N dangling bond (backed by two Si) with added H near the interface of SiO2 on Si3N4 (model 2), 1.2 Å into the amorphous Si3N4 from interface 2 by HISS (remark: one site in one model; a metastable level in HSE06; the glass itself may hold the carrier; a lower structure may be missing; the same calculation in HSE06 missed its lab check) -> trap energy E_T − E_V for the +2/+1 transition, with respect to the a-Si3N4 valence band 0.77 eV
vacant N site near the boundary between non-crystalline Al2O3 and non-crystalline Si3N4, 0.2 Å into the amorphous Si3N4 from interface 2, at a site bonded to 2 Al + 2 Si by TASK (remark: one site in one model; a metastable level in HSE06; the same calculation in HSE06 missed its lab check) -> trap energy E_T − E_V for the +1/0 transition, with respect to the a-Si3N4 valence band 1.46 eV